{"formula": "Ge2Cu3ZnO6", "sg": "P4mm", "case": "same cell size and shape as Ge2Sn3ZnO6", "xc": "rVV10", "density of states within about 0.4 eV of the Fermi level [states/eV per atom]": 0.303, "spin polarisation near the Fermi level [%]": -7.21}
{"formula": "ZrMo2SnS8", "sg": "P2/m", "case": "at 4 GPa", "xc": "HSE06", "density of states within about 0.4 eV of the Fermi level [states/eV per atom]": 0.177}